Compound	Symmetry	System	Functional	Result
Nb<sub>5</sub>Zn	No. 189	-	r2SCAN meta-GGA	c-axis resistivity–mean free path product 8.964 10⁻¹⁶ Ω m²
Pt<sub>2</sub>Al<sub>3</sub>	No. 139	-	BEEF-vdW	c-axis resistivity–mean free path product 56.73 10⁻¹⁶ Ω m²
LaZnSi	No. 129	-	r2SCAN meta-GGA	c-axis resistivity–mean free path product 32.08 10⁻¹⁶ Ω m²
CaNbP	No. 129	constrained to the CaZrP lattice	r2SCAN meta-GGA	c-axis resistivity–mean free path product 27.81 10⁻¹⁶ Ω m²
ScLaRu<sub>2</sub>Sn<sub>2</sub>	No. 99	-	r2SCAN meta-GGA	c-axis resistivity–mean free path product 40.01 10⁻¹⁶ Ω m²
LaTaAs	P4/nmm	on the lattice of LaZrAs	DFT (PBEsol)	c-axis resistivity–mean free path product 21.64 10⁻¹⁶ Ω m²
SrAuLiSi2	I-4m2	-	r2SCAN meta-GGA	c-axis resistivity–mean free path product 13.11 10⁻¹⁶ Ω m²
La3GeS2	P-3m1	-	r2SCAN meta-GGA	c-axis resistivity–mean free path product 23.77 10⁻¹⁶ Ω m²
Hf2GaSi3	R-3m	-	r2SCAN meta-GGA	c-axis resistivity–mean free path product 13.23 10⁻¹⁶ Ω m²
Ru<sub>3</sub>Rh<sub>2</sub>Pt	No. 156	-	r2SCAN meta-GGA	c-axis resistivity–mean free path product 9.296 10⁻¹⁶ Ω m²
RhPtNiAl<sub>3</sub>	No. 156	-3% equibiaxial strain in (0001)	r2SCAN meta-GGA	c-axis resistivity–mean free path product 8.470 10⁻¹⁶ Ω m²; elastic strain energy 29.56 meV per atom; mean in-plane normal stress in the tension-positive convention -12.08 GPa
HfZrCSe	R3m	-	r2SCAN meta-GGA	c-axis resistivity–mean free path product 140.6 10⁻¹⁶ Ω m²
GeNi<sub>3</sub>Si<sub>2</sub>	No. 99	constrained to the PtNi<sub>3</sub>Si<sub>2</sub> lattice	r2SCAN meta-GGA	c-axis resistivity–mean free path product 8.581 10⁻¹⁶ Ω m²
W3MoRu2	P4/mmm	on the lattice of Nb3MoRu2	DFT (PBEsol)	c-axis resistivity–mean free path product 11.00 10⁻¹⁶ Ω m²
Hf<sub>2</sub>ZrCuN	No. 123	constrained to the Hf<sub>2</sub>ZrAgN lattice	r2SCAN meta-GGA	c-axis resistivity–mean free path product 14.74 10⁻¹⁶ Ω m²
CaGa<sub>4</sub>	No. 139	-	DFT (PBEsol)	c-axis resistivity–mean free path product 49.37 10⁻¹⁶ Ω m²